Formula	Symmetry	System	Method	Remark	Result
K<sub>7</sub>P<sub>3</sub>	P6<sub>3</sub>/mmc	-	r2SCAN+rVV10	-	formation energy from the elements -0.39 eV atom⁻¹
Ti<sub>3</sub>BO	Cmcm	-	the RPA on the bulk modulus (on r2SCAN's orbitals)	-	random phase approximation (RPA) bulk modulus B 200 GPa
Hf<sub>4</sub>MnSb<sub>2</sub>	I4/mcm	-	r2SCAN meta-GGA	-	compression modulus 89 GPa
Ni<sub>4</sub>Pd<sub>7</sub>Zn	P4/mmm	double counting: fixed, kelvin: 600	PBEsol+DMFT at 600 K with a fixed double counting	-	spectral weight on magnetic ions normalised to the total at the poorer edge of the DMFT energy gap, assigned 0 if there is no gap or a broad band sets it 0.00 %
AgCuO2	C2/m	double counting: fixed, bands: r2scan, kelvin: 600	r2SCAN+DMFT at 600 K with a fixed double counting, paramagnetic	-	theoretical paramagnetic-phase band gap from dynamical mean-field theory 0.0 eV; DMFT mass enhancement 1/Z 1.23; γ<sub>DMFT</sub> per f.u. 5.2 mJ/(mol K²); largest long-lived local moment of the paramagnet along a single axis from dynamical mean-field theory 0.15 μ_B; largest instantaneous local magnetic moment along one axis from DMFT 0.84 μ_B
Sr<sub>3</sub>C<sub>4</sub>Te	C2/m	-	r2SCAN+rVV10	-	formation energy from the elements -0.59 eV atom⁻¹
MgNi<sub>2</sub>Bi	P3	-	r2SCAN+rVV10	-	density 8.46 g/cm^3; decomposition energy (negative if stable) 93 meV/atom; cohesive energy per atom 3.61 eV atom⁻¹; density of states at the Fermi level 0.61 per eV per atom
TiCd<sub>2</sub>	P6/mmm	double counting: fixed, bands: r2scan, kelvin: 600	r2SCAN+DMFT at 600 K with a fixed double counting	-	spectral weight on magnetic ions normalised to the total at the poorer edge of the DMFT energy gap, assigned 0 if there is no gap or a broad band sets it 0.00 %
BiZn<sub>2</sub>Mn<sub>2</sub>GaTe<sub>4</sub>	Imm2	-	r2SCAN+rVV10	-	rigidity modulus 18 GPa; Young's modulus (Y) 49 GPa
TiCu<sub>3</sub>Au<sub>2</sub>	P4/mmm	-	r2SCAN meta-GGA	-	theoretical energy gap 0.00 eV
SrCd2O3	P-3m1	-	AFQMC on cohesion (against r2SCAN)	-	ΔE<sub>coh</sub> (AFQMC − DFT) -0.04 eV atom⁻¹
MnAlO<sub>2</sub>(BO<sub>3</sub>)	P-1	-	r2SCAN+U	the magnetic order is undecided	net spin moment 0.00 Bohr magnetons per atom
arsenic	P-3m1	-	r2SCAN with spin-orbit coupling	-	r²SCAN bandgap E<sub>g</sub> with SOC 0.00 eV
monoclinic copper(II) fluoride	P2<sub>1</sub>/c	-	derived from VASP (r2SCAN) and from the RPA on formation and cohesion (on r2SCAN's orbitals)	-	formation energy difference (RPA − DFT) 0.09 eV atom⁻¹
RuPd<sub>15</sub>Be<sub>16</sub>	Fm-3m	-	r2SCAN meta-GGA	-	density 8.64 g/cm^3; decomposition energy (negative if stable) -8 meV/atom; cohesive energy per atom 4.60 eV atom⁻¹; density of states at the Fermi level 0.22 per eV per atom
Cu3MgGe2O8	P43212	-	r2SCAN+U	-	density 5.61 g/cm^3; decomposition energy (negative if stable) 30 meV/atom
V<sub>3</sub>Mn<sub>4</sub>C<sub>5</sub>	P-3m1	double counting: fixed, bands: r2scan, kelvin: 600	r2SCAN+DMFT at 600 K with a fixed double counting, paramagnetic	-	theoretical paramagnetic-phase band gap from dynamical mean-field theory 0.0 eV; largest long-lived local moment of the paramagnet along a single axis from dynamical mean-field theory 1.46 μ_B; largest instantaneous local magnetic moment along one axis from DMFT 2.38 μ_B
Sc<sub>2</sub>SiSe<sub>5</sub>	Imm2	-	r2SCAN+rVV10	-	density 4.43 g/cm^3; decomposition energy (negative if stable) 49 meV/atom; cohesive energy per atom 4.72 eV atom⁻¹
VCr3Mn	Cmmm	-	r2SCAN meta-GGA	-	rigidity modulus 106 GPa; Young's modulus (Y) 237 GPa
VNiSb	F-43m	-	r2SCAN+rVV10	-	maximum atomic magnetic moment μ<sub>max</sub> 1.88 μ_B; magnetization 0.47 T; abs(P(E<sub>F</sub>)) 100 %; E(lowest non-FM order) − E(FM) 47 meV per magnetic atom
Li<sub>8</sub>Mn<sub>3</sub>Si<sub>4</sub>O<sub>15</sub>	Cmc2<sub>1</sub>	-	r2SCAN+U	-	formation energy from the elements -2.62 eV atom⁻¹
Sc<sub>4</sub>Se<sub>5</sub>	C2/c	-	r2SCAN+rVV10	-	density 4.85 g/cm^3; decomposition energy (negative if stable) -3 meV/atom; cohesive energy per atom 5.35 eV atom⁻¹; density of states at the Fermi level 0.40 per eV per atom
InSbO4	P21/c	no spin	r2SCAN meta-GGA	-	V/N 12.0 Å3/atom
Hf<sub>2</sub>WO<sub>7</sub>	P2<sub>1</sub>	-	r2SCAN+rVV10	-	density 9.20 g/cm^3; decomposition energy (negative if stable) 41 meV/atom; cohesive energy per atom 7.38 eV atom⁻¹